Simulation summary

Calculations on Ga₃Sr₃Ge₂SbO₁₄ [P321, no. 150] ((0001) plane strained biaxially by +3%) with DFT (PBEsol) (remark: without LO-TO splitting) yield a top optical phonon of 782 cm⁻¹.
Calculations on Pd₈Te [I4/mmm, no. 139] (+2% [001] uniaxial strain) with DFT (PBEsol) (remark: without LO-TO splitting) yield a top optical phonon of 194 cm⁻¹.